DFT results

1. amorphous-phase InGaZnO<sub>4</sub>, Zn atom (with a share of the trapped electrons; neighbours O at 1.99, 2.04, 2.04 and 2.19 Å; nearest metal In at 2.67 Å; 2.19 Å from the defect) at an O vacancy holding one H (charge -1; as H on metal; the missing O was bonded to 2 In, 1 Ga and 1 Zn; nearest metals In at 2.1 Å, Ga at 2.1 Å, Zn at 2.2 Å, In at 2.3 Å and Zn at 3.3 Å): HSE06 on r2SCAN geometries (remark: such values missed their lab check; a learned potential made the glass; it may ionize in a larger cell; metals trap two of the electrons, and in HSE06 such forms are almost never as stable as charge +1) nuclear quadrupole coupling constant C_Q of ⁶⁷Zn 9.6 MHz, electric-field-gradient (EFG) asymmetry η 0.45